We ran HSE06 on gold replacing gallium (Au_Ga) in zinc-blende GaAs (charge +1, spin 3/2, about C3v symmetry, nucleus: As with 3 Ga at 2.45 to 2.46 Å and 1 Au at 2.52 Å, 2.52 Å from the atom with the most spin, mean of 3 alike) (remark: the ground state is unsure; rough, as it's sensitive to the k-mesh) and found that its CQ(⁷⁵As) is 56.0 MHz and its asymmetry parameter η is 0.08.